Computed values

Task: estimate the DFT (LDA) result for Al1 Co4 Nb1 (F-43m) (+1.5% [001] uniaxial strain).
Answer: N(E) within ~0.2 eV of E_F 1.175 states/eV per atom, strain energy E_s 1.752 meV per atom and tension-positive uniaxial stress 3.268 GPa

Q: What does DFT (PBEsol) give for RuWCN (I41md) (on the lattice of TiWCN)?
A: The computed band gap is 0.00 eV.

Q: What does DFT (r2SCAN) give for ordered Cd0.25Zn0.75Se (P-4m2) (-0.75% isotropic strain within the (110) plane)?
A: The volume is 24.0 Å³ per atom.

Q: What does PET-OMat-S (machine-learned potential) give for Ni1 Ta1 Zn1 (P63/mmc)?
A: The elastic tensor component C44 is 54.88 GPa, the Poisson's ratio (Hill) is 0.348, the polycrystalline longitudinal sound velocity is 4.630 km s⁻¹, the speed of sound (shear waves, polycrystal) is 2.233 km s⁻¹ and the Debye temperature (elastic) is 308.6 K.

Q: What does SG4 give for P5 Y1 (P21/m)?
A: The volume is 19.2 Å³ per atom.

Q: What does MACE-MPA-0 (machine-learned potential) give for NbW4 (I4/m)?
A: The elastic tensor component C44 is 109.3 GPa, the Poisson's ratio (Hill) is 0.326, the polycrystalline longitudinal sound velocity is 5.492 km s⁻¹, the speed of sound (shear waves, polycrystal) is 2.788 km s⁻¹ and the Debye temperature (elastic) is 365.9 K.

Task: estimate the DFT (PBEsol) result for In1 Nb6 Ti1 (Pm-3).
Answer: volume 17.8 Å³ per atom

Experimentally, Si0.5Ge0.5 (alloy, amorphous) has an optical gap of 1.45 eV (film, hydrogenated a-Si,Ge:H, about 50 at.% Ge, glow discharge, Tauc plot).
Q: What does revTPSS give for SiGe (P63mc) (+1% biaxial strain in the (10-10) plane, other dimensions held)?
A: The computed band gap is 0.39 eV.